Y2VAsO8 (100) [I-4m2], 10.6 Å film by rSCAN → electron affinity 4.17 eV
LiGaO2 [I-42d], (110) surface, 7.9 Å film by r2SCAN+D3(BJ)-ATM → electron affinity 3.26 eV
Ga3AlAs3Sb [R3m], (11-20) surface, 8.2 Å film by DFT-PBEsol → electron affinity 4.12 eV
zinc monoxide (ZnO) [I4/m], (100) face, 8.2 Å film by DFT-PBEsol → electron affinity 4.24 eV [experimental value: ZnO (phase not stated): electron affinity 4.1 eV (from conduction band level)]
Ag2HgGeS2Se2 (110) [Fmm2], 5.8 Å film by optPBE-vdW → electron affinity 4.77 eV
PtSiS, thin (100)-oriented layer, about 9 Å thick, with O for the outermost S by hybrid DFT (HSE06) → electron affinity 4.77 eV
Ca2NbN3 (100) [C2/c], 9.2 Å film by hybrid DFT (HSE06) → electron affinity 2.47 eV
ordered In0.25Ga0.75Se0.75S0.25, Zn atom occupying a Ga lattice site (next to 1 In, 1 S and 2 Se) in a sheet, 1 in 12 by HISS (remark: doubtful) → electron affinity 5.26 eV
Pb3SSe2 (010) [P21/m], 4.3 Å film by TPSS → electron affinity 3.02 eV
In2TiF6 (010) [C2/m], 3.8 Å film by DFT (r2SCAN) → electron affinity 4.11 eV
ordered MoSe1.5Te0.5 [C2/m], two-dimensional structure, 1 layer by HSE06+D3 (remark: doubtful) → electron affinity 3.89 eV
ordered SrS0.25Se0.75 (110) [P2/c], 11.0 Å film by DFT (r2SCAN) → electron affinity 1.95 eV
ZrGe2O6, thin (10-11)-oriented layer, about 12 Å thick (on the ordered crystal's own axes), with S for the outermost O by DFT (r2SCAN) → electron affinity 3.77 eV
InSeO3F (010) [P21/m], 10.2 Å film by TM → electron affinity 4.07 eV
ordered Cd0.5Hg0.5Te (001) [Pnma], 18.0 Å film by DFT (r2SCAN) → electron affinity 3.92 eV
Ga4SiO8 (001) [C2/m], 15.1 Å film by BEEF-vdW → electron affinity 5.63 eV
SnPS3 [R-3], sheet, 3 layers by DFT (r2SCAN) → electron affinity 4.10 eV
cadmium metastannate (CdSnO3) [Pnma], (001) face, 11.0 Å film by HSE03 → electron affinity 5.39 eV
iridium(IV) fluoride (IrF4) [Fdd2], (010) face, 14.3 Å film by DFT-PBEsol → electron affinity 7.20 eV
Ba2AuP (11-20) [R-3m], 4.6 Å film by r2SCAN+D3(BJ) → electron affinity 1.85 eV
WSSe [Pnnm], sheet, 2 layers by rev-vdW-DF2 → electron affinity 4.00 eV
MgS [P63mc], (10-10) surface, 6.9 Å film by HSE06@PBE → electron affinity 3.53 eV
low-temperature chromic iodide, two-dimensional structure, 2 layers by r2SCAN+rVV10 → electron affinity 4.67 eV
orthorhombic erbium manganite (001), 5.2 Å film by TASK → electron affinity 4.24 eV
Zr3TiS8 [R-3m], sheet, 3 layers by r2SCAN+D3(BJ) → electron affinity 5.72 eV
Rb2AgAuH6 (100) [I4/mmm], 11.7 Å film by HISS → electron affinity 1.78 eV
ordered Hg0.25Zn0.75S0.25Te0.75 (010) [Amm2], 12.7 Å film by hybrid DFT (HSE06) → electron affinity 4.70 eV
α-strontium monouranate (11-20), 7.8 Å film by DFT-PBEsol → electron affinity 2.85 eV
tetragonal YNbO4 [I41/a], (101) surface, 14.0 Å film by hybrid DFT (HSE06) → electron affinity 1.21 eV
Ag2TeI6 [P-31m], two-dimensional structure, 1 layer by HSE06+D3 → electron affinity 4.07 eV
silyl rubidium (RbSiH3) [P21/m], (100) face, 13.8 Å film by r2SCAN+D3(BJ) → electron affinity 1.96 eV
Bi3GaO6 (001) [P21/c], 4.1 Å film by DFT (r2SCAN) (remark: doubtful: the cell's symmetry or starting geometry may have kept it from a lower structure) → electron affinity 2.83 eV